DFT results

Calculations on VRuBi (space group F-43m) with DFT-r2SCAN yield a mass per unit volume of 10.38 g/cm^3, a mean nearest-neighbour distance of 2.657 angstrom, a lattice parameter a of 6.136 angstrom and an average distance from the Bi site to its 4 nearest neighbors of 2.657 angstrom.

With PET-OMAD-S (machine-learned potential), we obtain for ordered Hf0.5Zr0.5RuP (space group P-4m2) a lowest zone-centre optic mode frequency (negative when imaginary) of 28.90 cm-1.

With SevenNet-l3i5 (machine-learned potential), we obtain for Ir2Pt (space group Immm) (in the unit cell of Ir2Ni) a lowest zone-centre optic mode frequency (negative when imaginary) of 131.2 cm-1.

With SCAN, we obtain for CsTlHfF6 (space group P312) a mean atomic volume of 22.8 Å3/atom.

With DFT-r2SCAN, we obtain for BaCaIrAgN (space group Imma) (biaxially strained by +0.5% in the (001) plane) an electronic density of states near the Fermi level (within about 0.2 eV) of 0.403 states/eV per atom, an E(ε) − E(0) of 0.696 meV/atom and an average in-plane stress (σ_xx + σ_yy)/2 (tensile > 0) of 0.990 GPa.

Calculations on MgPb2SSe2 (space group Cmc21) with DFT (LDA) yield a computed band gap of 1.15 eV.

With DFT-HSE06, we obtain for HfSiSe (space group P4/nmm) (in the unit cell of HfGeSe) a computed band gap of 0.00 eV.

Calculations on VTaGe4 (space group C2/m) with PBEsol+DMFT yield a computed band gap of 0.00 eV.